ordered Na0.25Li1.75O [P-43m, no. 215], cadmium substitutional on sodium, 1 out of 4 by LAK (remark: doubtful: it includes the strain energy of another functional's geometry) -> energy of substitution 3.73 eV
ordered NbS0.75Se1.25 [P3m1, no. 156], chlorine substitutional on selenium (site 5 of 5), 1 out of 15 by PBE+D3(BJ) -> energy of substitution -0.87 eV
ordered In0.75Ga0.25P [Amm2, no. 38], tin substitutional on indium (site 2 of 2), 1 out of 12 by MACE-MPA-0 (machine-learned potential) -> energy of substitution 0.65 eV
Zn3In2S6 [P3m1, no. 156], lithium substitutional on zinc (site 3 of 3), 1 out of 9 by r²SCAN+D3(BJ) -> energy of substitution -1.09 eV
alpha-GeTe [R3m, no. 160], indium substitutional on germanium, -1.5% biaxial strain in the (0001) plane, 1/16 doping by DFT-LDA (remark: doubtful: it includes the strain energy of another functional's geometry) -> energy of substitution -0.15 eV
ordered Ga0.5Al0.5N [Cm, no. 8], zinc substitutional on gallium (site 1 of 3), 1 out of 9 by r²SCAN -> energy of substitution 2.77 eV
CaSeO4 [I41/a, no. 88], fluorine substitutional on oxygen, 1 out of 16 by r²SCAN+D3(BJ) (remark: doubtful: it includes the strain energy of another functional's geometry) -> energy of substitution -0.60 eV
ordered MgTe0.25Se0.75 [R3m, no. 160], arsenic substitutional on selenium (site 1 of 3), at a (0001) biaxial strain of -3% (ordered structure's axes), site fraction 1/12 by r²SCAN (remark: doubtful: it includes the strain energy of another functional's geometry) -> energy of substitution 2.90 eV
CaMnF4 [I4/mcm, no. 140], indium substitutional on calcium, 1 out of 4 by r²SCAN (remark: doubtful: it includes the strain energy of another functional's geometry) -> energy of substitution 6.40 eV
defect chalcopyrite HgGa2Te4 [I-4, no. 82], cadmium substitutional on gallium (site 1 of 2), 1 out of 10 by GGA-PBEsol -> energy of substitution 0.66 eV
ordered Sn0.5Si0.5O2 [Cmmm, no. 65], bismuth substitutional on silicon, 1 out of 4 by GGA-PBEsol (remark: doubtful) -> energy of substitution 5.94 eV
ordered Sn0.25Si0.75C [P3m1, no. 156], germanium substitutional on silicon (site 2 of 3), 1 out of 12 by DFT-LDA (remark: doubtful: it includes the strain energy of another functional's geometry) -> energy of substitution 1.30 eV
NbAsO5 [P4/nmm], Mo substituting for As, 1 in 4 by r²SCAN (remark: doubtful) -> energy of substitution -1.80 eV
GeBi2Sb2Te7 [P3m1, no. 156], indium substitutional on antimony (site 1 of 2), 1 out of 6 by DFT-LDA (remark: doubtful: it includes the strain energy of another functional's geometry) -> energy of substitution -0.20 eV
NiSi2 [Fm-3m], Fe substituting for Ni, 1 in 8 by GGA-PBE (remark: doubtful: it includes the strain energy of another functional's geometry) -> energy of substitution -0.53 eV
GeSb2SeTe3 [R3m, no. 160], arsenic substitutional on selenium, at a (0001) biaxial strain of -1.5% (ordered structure's axes), site fraction 1/4 by rVV10 -> energy of substitution 0.43 eV